Computed values

compound, space group, system, theory, remark, result
gas-phase abstraction Al(CH3CH(CH3)O)(CH3)2 + H → Al(CH3CH(CH2)O)(CH3)2 + H2, -, -, ωB97M-V//ωB97X-D3(BJ), this method missed its lab check on activation energies, "activation enthalpy at 298 K (from separated reactants, doublet path) 33.9 kJ/mol"
InP, No. 216, "recoiling In atom, bonded to 4 P, 144-atom cell at 0 K, kicked about 3° off [-1-1-1], 68° from pointing at a bonded neighbour, on a line that passes 2.2 Å from the P atom 4.4 Å ahead, one trajectory after a recoil of 10.9 eV", RPBE on r²SCAN geometries, not checked against measurements, energy stored in the relaxed damage 4.85 eV
reaction ZrCp2Cl2* → Zr(cyclo[CCHCHCHCH])CpCl2* + H* on Al-terminated D023-ZrAl3(110), -, -, rev-vdW-DF2, this method missed its lab check, activation barrier from the adsorbed reactant 0.83 eV; energy of the transition state relative to the gas-phase reactant -0.16 eV
B on Si's site near the interface of SiO2 on Si0.75Ge0.25(001) strained to Si, -, 3.5 Å into the Si0.75Ge0.25 from interface 1, HISS, one site in one model; shallow levels aren't counted, stable charge across the gap of Si0.75Ge0.25 -1 e
c-BN, -, "migration of the Ar interstitial, path: the lowest for long-range travel, charge 0", GGA-PBEsol, not checked against measurements, migration barrier 1.12 eV
amorphous Al2O3 surface with OH at an areal density of 7.2 nm⁻², -, "surface Al atom (bonded to 4 O; 3.0 Å below the adsorbate-free surface's top heavy atom) beside the adsorbed product of the step O-H* + InMe3 → O-InMe2* + CH4, coverage 0.90 per nm²", r²SCAN ΔSCF on r²SCAN+rVV10 geometries, "its lab check passed, but had no case like this; one small patch, and a learned potential made the glass; the surface is metastable, as it has a lower form; its calibration, in a metal, may not carry over; the product may have lower forms", "core-level Al 2p3/2 binding energy (from the vacuum level of the adsorbate-free surface, calibrated to one measured line) 79.64 eV"
"O interstitial (O_i) near the interface, m-HfO2(001) on a-SiO2", -, "0.1 Å into the monoclinic HfO2 from interface 1, bonded to 1 O at charge +2, bonded to 2 Si at charge -2", HSE, one site in one model; its depth differs with its charge, "net spin moment (charge state -1) 1 μB; length of the O atom's shortest bond, to Si (charge state -1) 1.649 Å; intrinsic atomic orbital (IAO) charge of the O atom (charge state -1) -0.50 e; largest Hirshfeld spin of one atom, on O (charge state -1) 0.87 μB"
"the aqueous cleavage of the Ge-Ge bond of Ge(OH)-Ge at a corner of a ten-atom cage cut from germanium and capped with H, as on a (111) face (a cluster model of germanium) by HF", -, "3 further explicit waters, etchant at 1 mol/L, associative path", LC-ωPBE-D3(BJ)/SMD//B3LYP-D4, "this method missed its lab check; the change with temperature is unreliable; rough, as its top isn't a saddle; ωB97M-V's barriers for Ge and SiGe are far above those from measured etch rates", "log10 of the Eyring rate per bond in s⁻¹ (80 °C, 1 mol/L of etchant) -11.6"
S-site-doped 2H-MoS2 (P63/mmc) with an atomic ratio Si/(S + Si) of 2.08% (7.7×10²⁰ cm⁻³), -, "bulk layered crystal, periodic array of neutral dopants, at the undoped r2SCAN+rVV10 lattice, no spin-orbit coupling", r²SCAN on r²SCAN+rVV10 geometries, not checked against measurements, energy of the conduction valley at K relative to the band edge (undoped host) 0.064 eV; change on doping in the energy of the conduction valley at K relative to the band edge 0.026 eV
amorphous In-Ga oxide (In:Ga = 1:1), -, "H atom (neighbours Ga at 1.70 Å (which has 2 O), In at 2.14 Å (5 O); nearest O at 2.39 and 2.70 Å) at an O vacancy holding one H (charge -1; as H on metal; the missing O was bonded to 3 In and 1 Ga; nearest metals Ga at 1.5 Å, In at 2.4 Å, In at 2.4 Å, In at 2.5 Å and Ga at 3.6 Å)", LAK on r²SCAN geometries, "such values missed their lab check, which had only other elements; a learned potential made the glass; it may ionize in a larger cell; metals trap two of the electrons, and in HSE06 such forms are almost never as stable as charge +1", quadrupole coupling C_Q of ²H 0.057 MHz; field-gradient asymmetry η 0.12
a-InZnO (In:Zn = 1:5), -, "Zn atom (bonded to 4 O; 3.10 Å from the defect) at interstitial H (charge -1; as H on metal; nearest metals Zn at 1.7 Å, Zn at 1.7 Å, Zn at 2.9 Å, Zn at 3.1 Å and Zn at 3.2 Å)", HSE06 on r²SCAN geometries, such values missed their lab check; a learned potential made the glass; usually not the lowest form at this charge, quadrupole coupling C_Q of ⁶⁷Zn 22.5 MHz
homogeneous gas reaction in which Pt(CH3)2(CO)2 oxidatively adds CH3OH to afford PtH(CH3O)(CH3)2(CO)2, -, -, PW6B95-D3(BJ)//ωB97X-D3(BJ), the same calculation in ωB97M-V missed its lab check on transition metals' reaction enthalpies; the path may end in a higher isomer of the product, reaction enthalpy at 298 K 136.3 kJ/mol
clean Ni(111) single-crystal surface, -, "ordered monolayer of C6H6O (R-OH → RO* + ½ H2, R = phenyl)", rev-vdW-DF2, "this kind of calculation missed its lab check; at one density or more, a ring has leant over, and binds through its carbons", "packing density with the lowest energy per molecule (out of 3.21, 3.85 and 4.81) 3.85 molecules/nm²"
reaction of aqueous HF with SiH(SiH3)(OH)-H (a cluster model of silicon) that breaks the Si-H bond, -, "3 further explicit waters, etchant at 1 mol/L, associative path", PBE0-D3(BJ)/SMD//B3LYP-D4, this method missed its lab check, "Gibbs energy barrier at 25 °C (largest rise from the reactants or any minimum reached first) 56.2 kJ/mol; log10 of the Eyring rate per bond in s⁻¹ (25 °C, 1 mol/L of etchant) 2.9"
gaseous InMe2(iPr-amd), -, "name: (N,N'-diisopropylacetamidinato)dimethylindium", binary-encounter-Bethe (BEB) theory on G0W0 levels//ωB97X-D3(BJ), not checked against measurements, electron energy at the peak of the ionization cross section 74 eV
Cu, No. 225, "ordered alloy with Nb on 1 of 16 Cu sites, neutral Cu15Nb cell of symmetry Im-3m, in tension along [110], other stresses relaxed", r²SCAN, -, distance between the Cu-Cu neighbours that the load stretches most (at 0% tensile strain) 2.522 Å; distance between the Cu-Cu neighbours that the load stretches most (at 1% tensile strain) 2.554 Å; distance between the Cu-Cu neighbours that the load stretches most (at 2.5% tensile strain) 2.601 Å; distance between the Cu-Cu neighbours that the load stretches most (at 5% tensile strain) 2.684 Å; distance between the Cu-Cu neighbours that the load stretches most (at 6.2% tensile strain) 2.727 Å; distance between the Cu-Cu neighbours that the load stretches most (at 7.5% tensile strain) 2.768 Å
Mo, No. 229, "W-F pair (W on Mo's site and F off-centre on a vacant Mo site), 108-site supercell", RPBE on rescaled r²SCAN geometries, the same calculation in r2SCAN missed its lab check on indium's pairs in Cu and Ag; may include binding to the vacancy beside F, "binding energy (of the most stable configuration found, positive if they attract) 0.007 eV"
a-InGaO (In:Ga = 1:2), -, "Ga atom (with a share of the trapped electrons; neighbours O at 1.87, 1.96 and 2.21 Å; nearest metal In at 2.68 Å; 1.25 Å from the defect) at an O vacancy (charge 0; the missing O was bonded to 1 In and 2 Ga; nearest metals Ga at 1.2 Å, In at 2.2 Å, Ga at 2.6 Å, Ga at 2.8 Å and Ga at 3.5 Å)", r²SCAN ΔSCF, not checked against measurements; a learned potential made the glass, core-level Ga 2p binding-energy shift (relative to its element's mean in the defect-free film) -0.48 eV
AlN, -, "Hf-N pair (Hf(Al)–N(i)), charge 0, Cs symmetry, atom: the defect's N, with 1 N, 2 Al and 1 Hf as neighbours", r²SCAN, -, "on-site force constant (stiffest axis, with all other atoms held) 43.4 eV/Å²; on-site force constant (middle axis, with all other atoms held) 16.0 eV/Å²; on-site force constant (softest axis, with all other atoms held) 13.8 eV/Å²"
"polar orthorhombic (Pca2_1) HfO2, Al on 6.25% of cation sites, Gd on 6.25% of cation sites, compensating O vacancies on 3.12% of O sites", -, "stress-free, one quasi-random Hf28Al2Gd2O62 cell, uniform polarization reversal with oxygen crossing the cation planes, through Pbcm", r²SCAN+rVV10, this method missed its lab check; the polar phase is strongly distorted; real films switch at far lower fields, intrinsic coercive field from the path's steepest slope (forward) 16.1 MV/cm; intrinsic coercive field from the path's steepest slope (backward) 13.8 MV/cm
"amorphous mixed oxide of indium, gallium and zinc in the atomic proportions 4:1:1", -, "O atom (bonded to 3 In and 2 Zn at 2.18 to 2.34 Å), defect-free, quenched sample 6", HSE06 on r²SCAN geometries, "such values missed their lab check; a learned potential made the glass; the sign means little, as η is near 1", quadrupole coupling C_Q of ¹⁷O -2.46 MHz
Si(OH)3(OCH2CH3) + H3PO4 reaction leading to CH3CH2OH + Si(OH)3(OP(O)(OH)2) in an aqueous medium, -, "undissociated molecules at 1 mol/L in pure water, no explicit solvent", DLPNO-CCSD(T)/CBS//B3LYP-D4 plus ωB97M-V/SMD solvation, checked against only a few measurements, Gibbs energy of reaction at 25 °C -2.9 kJ/mol
grain-boundary diffusion of C along the Σ11 (113)[1-10] symmetric tilt boundary of fcc Au, -, -, GGA-PBEsol, the same calculation in r2SCAN missed its lab check, migration barrier of the interstitial C (along [1-10]) 0.73 eV; migration barrier of the interstitial C (along [33-2]) 0.88 eV
hydroxylated m-HfO2(001) slab with 7.6 bridge-bonded OH per nm² of surface, -, "surface O atom (bonded to 2 Hf, and to Mo of the adsorbate; 0.1 Å below the adsorbate-free surface's top heavy atom; O-Hf 2.16 to 2.19 Å, O-adsorbate Mo 1.92 Å) beside the adsorbed product of the step O-H* + O-MoO2Cl* → (O)2MoO2* + HCl (earlier: MoO2Cl2 binds at O-H and loses Cl as HCl), coverage 0.95 per nm²", HSE06 ΔSCF on r²SCAN+rVV10 geometries, "its lab check passed, but had no case like this; the product may have lower forms", "core-level O 1s binding energy (from the vacuum level of the adsorbate-free surface, calibrated to one measured line) 536.34 eV; core-level O 1s binding-energy shift (relative to the substrate's own line) 1.03 eV"
SiH3SiH2 adsorbed on Ni/Si-terminated NiSi(111) precovered with 1.9 (EtCp) per nm², -, 1.54 nm² cell, rev-vdW-DF2, -, net Bader charge on the adsorbate -0.11 e; work function change on adsorption 0.19 eV; highest harmonic wavenumber of the adsorbate 2150 cm-1
α-cristobalite SiO2(101) with a single-silanol density of 4.9 nm⁻², -, "band of the Si-O stretch of OH bonded to Si (mixed with the bend of OH bonded to Si; motion of the slab's own bonds; 6 modes per cell) at the reacting site before the step O-H* + SiMe3(NEt2) → O-SiMe2(NEt2)* + CH4, 1.6 nm² cell", r²SCAN+rVV10, such values missed their lab check in r2SCAN+rVV10, harmonic wavenumber (intensity-weighted mean) 916 cm-1; harmonic wavenumber with D in place of H 879 cm-1
Ni-terminated δ-Ni2Si(100) with subsurface interstitial C, -, "axes b < a < c, 1.9 C atoms/nm², most stable site up to 2.15 Å deep", rev-vdW-DF2, -, largest displacement of a host atom 0.79 Å; strain energy of the host lattice 0.57 eV
aqueous species Si(OH)F2–GeH3, -, before any attack on the bond shown by the dash, ωB97M-V/SMD//B3LYP-D4, -, Si-Ge Wiberg bond order (bond to the leaving group) 0.93; intrinsic atomic orbital charge on the central Si 1.66 e; intrinsic atomic orbital charge on the leaving Ge 0.19 e; HOMO energy -10.792 eV; LUMO energy (may be a diffuse state) 0.798 eV
Ti2N, P42/mnm, He trapped at a vacancy of N, r²SCAN+rVV10 on rescaled r²SCAN geometries, not checked against measurements, log10 of the vacancies per host atom needed to trap half of the He (100 °C) -5.6; log10 of the vacancies per host atom needed to trap half of the He (400 °C) -3.1; log10 of the vacancies per host atom needed to trap half of the He (800 °C) -2.0
reaction Co(iPr-dad)2* → Co(iPr-dad)* + iPr-dad* on Co/Si-terminated CoSi(100) precovered with 15.4 Si per nm², -, "1.56 nm² cell, iPr-dad: 1,4-diisopropyl-1,4-diazabutadiene", rev-vdW-DF2, "this method missed its lab check on clean surfaces' barriers; the barrier may be far too high, as the path may not begin at the reactant's lowest pose; the surface itself rearranges; the layer is metastable; only an estimate, as no saddle converged", energy of the transition state relative to the gas-phase reactant -1.77 eV
a-HfO2/a-In2O3 stack, -, O atom (bonded to 1 H at 0.97 Å and 2 In at 2.11 to 2.20 Å; bonded to the added H; 3.0 Å into the amorphous In2O3 from the interface) at an In vacancy with added 3 H (charge 0; 3.4 Å into the amorphous In2O3 from the interface) in a stack, r²SCAN ΔSCF on HSE06 geometries, atoms' shifts narrowly missed their lab check; one small model of the interface; includes a wider rearrangement of the stack, core-level O 1s binding-energy shift (relative to the mean line inside the amorphous In2O3 without the defect) 1.24 eV
Al2O3 on In0.5Ga0.5As(110), -, "As atom (bonded to 1 Si at 2.34 Å, 1 Ga at 2.54 Å and 1 In at 2.73 Å; bonded to the added Si; 0.6 Å into the In0.5Ga0.5As from the interface) at a Ga dangling bond (backed by three As) with Si in place of the Ga (charge +2; 1.4 Å into the In0.5Ga0.5As from the interface) in a stack", HSE, one small model of the interface; the alloy is an ordered stand-in, intrinsic-atomic-orbital (IAO) charge of As (ground state) -0.22 e